First-principles data

Calculations on Mg5RhAu4 (space group P4/mmm) with r²SCAN yield a worst-axis resistivity scaling figure of merit ρ0 × λ of 16.0 ×10⁻¹⁶ Ω m².
Calculations on YSc2S4 (space group Cmcm) with r²SCAN yield a worst-axis resistivity scaling figure of merit ρ0 × λ of 70.7 ×10⁻¹⁶ Ω m².
Calculations on NiPdCuSn (space group I-4m2) with r²SCAN yield a worst-axis resistivity scaling figure of merit ρ0 × λ of 11.8 ×10⁻¹⁶ Ω m².
Calculations on Ca2Ag2Al (space group C2/m) with r²SCAN yield a worst-axis resistivity scaling figure of merit ρ0 × λ of 25.8 ×10⁻¹⁶ Ω m².
Calculations on Sc2Zr3Ru2 (space group C2/m) with r²SCAN yield a worst-axis resistivity scaling figure of merit ρ0 × λ of 30.9 ×10⁻¹⁶ Ω m².
Calculations on La2Ni3OsSi4 (space group P-4m2) with r²SCAN yield a worst-axis resistivity scaling figure of merit ρ0 × λ of 92.6 ×10⁻¹⁶ Ω m².
With r²SCAN, we obtain for Cu2TiSn (space group P4/mmm) a worst-axis resistivity scaling figure of merit ρ0 × λ of 29.8 ×10⁻¹⁶ Ω m².
With r²SCAN, we obtain for La6CoIn2N (space group P-1) a worst-axis resistivity scaling figure of merit ρ0 × λ of 56.1 ×10⁻¹⁶ Ω m².
Calculations on Y2CoNiGe4 (space group Amm2) with r²SCAN yield a worst-axis resistivity scaling figure of merit ρ0 × λ of 37.3 ×10⁻¹⁶ Ω m².
With r²SCAN, we obtain for ScHf2Pd9 (space group P4/mmm) a worst-axis resistivity scaling figure of merit ρ0 × λ of 34.8 ×10⁻¹⁶ Ω m².
With r²SCAN, we obtain for LaCuGe3 (space group P2/m) a worst-axis resistivity scaling figure of merit ρ0 × λ of 59.3 ×10⁻¹⁶ Ω m².
With r²SCAN, we obtain for Y3Pd4Sn4 (space group Immm) a worst-axis resistivity scaling figure of merit ρ0 × λ of 62.9 ×10⁻¹⁶ Ω m².
With r²SCAN, we obtain for La2CoIr3P4 (space group P-4m2) a worst-axis resistivity scaling figure of merit ρ0 × λ of 40.4 ×10⁻¹⁶ Ω m².
With r²SCAN, we obtain for Mn5B3 (space group I4/mcm) a worst-axis resistivity scaling figure of merit ρ0 × λ of 21.1 ×10⁻¹⁶ Ω m² and a degree of transport spin polarisation of -3 %.
With r²SCAN, we obtain for YPt2Cu3 (space group P6/mmm) a worst-axis resistivity scaling figure of merit ρ0 × λ of 20.7 ×10⁻¹⁶ Ω m².
Calculations on LaY3Ru (space group Cm) with r²SCAN yield a worst-axis resistivity scaling figure of merit ρ0 × λ of 49.3 ×10⁻¹⁶ Ω m² and a degree of transport spin polarisation of -8 %.
With r²SCAN, we obtain for TiIrP (space group P21/m) a worst-axis resistivity scaling figure of merit ρ0 × λ of 72.4 ×10⁻¹⁶ Ω m².
Calculations on Hf3Zr3CuSb2 (space group P-62m) with r²SCAN yield a worst-axis resistivity scaling figure of merit ρ0 × λ of 70.3 ×10⁻¹⁶ Ω m².
With r2SCAN+U+rVV10, we obtain for SrAgMnCl6 (space group P-31c) a worst-axis resistivity scaling figure of merit ρ0 × λ of 111 ×10⁻¹⁶ Ω m² and a degree of transport spin polarisation of 100 %.
Calculations on Nb5Ru6Al (space group Immm) with r²SCAN yield a worst-axis resistivity scaling figure of merit ρ0 × λ of 28.7 ×10⁻¹⁶ Ω m².
Calculations on Zr2ZnGa3 (space group R-3m) with r²SCAN yield a worst-axis resistivity scaling figure of merit ρ0 × λ of 19.7 ×10⁻¹⁶ Ω m² and a degree of transport spin polarisation of 9 %.
Calculations on YPd3Zn2 (space group P6/mmm) with r²SCAN yield a worst-axis resistivity scaling figure of merit ρ0 × λ of 20.4 ×10⁻¹⁶ Ω m².
Calculations on In5Ga4Sn2 (space group C2/m) with r²SCAN yield a worst-axis resistivity scaling figure of merit ρ0 × λ of 20.8 ×10⁻¹⁶ Ω m².
Calculations on CuIn3Sn (space group C2/m) with r²SCAN yield a worst-axis resistivity scaling figure of merit ρ0 × λ of 14.2 ×10⁻¹⁶ Ω m².